The reaction O-H* + TaCl5 → O-TaCl4* + HCl at a full inhibitor layer of (dimethylamino)trimethylsilane (bound by SiMe3(NMe2) + H* → SiC3H9* + C2H7N; 2.8 per nm²), less one molecule per cell, on a-SiO2 with a surface OH coverage of 4.1 per nm² (at a gas pressure of 10 Pa, in a 1.45 nm² simulation cell) was studied in transition-state theory on optB88-vdW//r2SCAN+rVV10 (remark: not checked against measurements; one patch of a glass that a learned potential made; the slab has a lower form; with estimated vibrations), where its Arrhenius activation energy for reaction from the adsorbed state (400 °C) equals 0.82 eV, its log10 of the first-order rate constant for reaction of the adsorbed species, in s⁻¹, at 400 °C equals 7.1, its log kb (base 10, backward reaction, s⁻¹) at 400 °C equals 8.7, its Arrhenius activation energy for product desorption into the gas phase at 400 °C equals 0.28 eV, its log10[k_des(product) (s⁻¹)] at 400 °C equals 12.0 and its log10 of the reactive sticking coefficient at 400 °C equals -3.7. Within CCSD(T)//PBE0-D3(BJ), the gas-phase reaction AlH2(OEt) → AlH2(OH) + C2H4 (remark: not checked against measurements) is found to have a Δ‡H at 298 K (one step) of 270.8 kJ mol⁻¹. Within RPBE//rev-vdW-DF2, the elementary step CNH2* → CNH* + H* at the Al/Sc-terminated (111) surface of Al3Sc is found to have a transition-state energy relative to the adsorbed reactant of 1.15 eV. aluminum-doped ZrO2, antipolar orthorhombic phase (Pbca), 6.25% of cation sites doped, 1.56% of oxygen sites vacant as compensation (epitaxially strained to the (001) plane of the polar phase at -3% biaxial strain, in its own lowest-energy orientation, single Zr30Al2O63 SQS) was studied in DFT-LDA (remark: not checked against measurements), where its smallest pseudocubic lattice constant equals 4.850 Å, its intermediate axis length of the pseudocubic unit cell equals 5.034 Å and its longest pseudocubic lattice constant equals 5.231 Å. Within HSE06 on r2SCAN geometries, an O atom (bonded to 3 In and 1 Zn; 3.35 Å from the defect) at an O vacancy (charge 0; the missing O was bonded to 1 In and 3 Zn; nearest metals In at 1.5 Å, Zn at 1.5 Å, Zn at 2.4 Å, Zn at 2.9 Å and In at 3.5 Å) in amorphous In-Ga-Zn oxide (In:Ga:Zn = 5:1:6) (remark: such values missed their lab check; a learned potential made the glass; it may ionize in a larger cell; the sign means little, as η is near 1) is found to have a ¹⁷O quadrupolar coupling constant C_Q of 1.60 MHz. Within r2SCAN meta-GGA, the recoil ejection of Cl from the surface of dimerized Si(100) (2×1) carrying 0.8 Cl atoms/nm² on former H sites of an adlayer of one H per dimer atom (Cl recoil perpendicular to and away from the surface, outermost site, 1 Cl–Si surface bond, cell area 1.18 nm², 0 K) (remark: Bader's method divides the host's own bonds unreliably) is found to have an avg. Bader charge (bonded Si neighbors, pre-kick) of 0.57 e. Within r2SCAN+rVV10, one Li atom adsorbed on a freestanding 1H-MoS2 monolayer bearing one upper-surface V_S, at 4% biaxial tension (remark: this method missed its lab check) is found to have an E_sheet + E_free atom − E_sheet+atom at the most stable site of 3.09 eV, a transition-state energy relative to the isolated atom, for passage through the sheet of 0.39 eV, an adsorption energy at the most stable site relative to bulk Li, negative if more stable than the bulk of -1.47 eV, an energy change on moving one Li atom from the bulk to the transition state for crossing the sheet of 2.01 eV, an energy of the lowest-energy site referenced to the adatom on the pristine sheet of -0.56 eV and a saddle-point energy for permeation through the sheet, relative to an adatom on the pristine sheet of 2.92 eV. Within CCSD(T)//ωB97X-D3(BJ), the gas-phase dissociative electron attachment e⁻ + MoSCl4 → MoCl4 + S⁻ (remark: not checked against measurements; some of this molecule's thresholds have a large triples correction) is found to have a thermochemical threshold at 0 K of 0.91 eV. Within ωB97X-D3(BJ), gaseous Pt((CH3)3CNH)Cl(CO)2 is found to have a permanent electric dipole moment (μ) of 3.52 D. Within r2SCAN+rVV10//rev-vdW-DF2, the loss of one H atom from adsorbed CH2CHCHCH2 to the Mo(110) surface, leaving CH2CHCCH2* and H* (remark: not checked against measurements) is found to have a reaction energy relative to isolated adsorbed species, without coadsorbate interactions of -0.62 eV. Within DD-RSH-CAM, Sr on Si's site in Si2ON2 (Cmc21) (remark: this charge state isn't settled) is found to have a nearest-neighbour Sr–O distance, charge state -1 of 2.18 Å, an off-center displacement of Sr (charge state -1) of 1.99 Å, a nearest-neighbour Sr–O distance, charge state -2 of 2.18 Å and an off-center displacement of Sr (charge state -2) of 0.86 Å. Within detailed balance with unit sticking on RPBE//rev-vdW-DF2, ZrBr3 adsorbed on Si-terminated ZrSi2(021) (axes c < a < b) (remark: the same calculation in rev-vdW-DF2 missed its lab check on binding energies) is found to have a log10 k_des(200 °C) in s⁻¹ of -2.6, a log10 k_des(300 °C) in s⁻¹ of 1.0 and a log10 k_des(400 °C) in s⁻¹ of 3.5.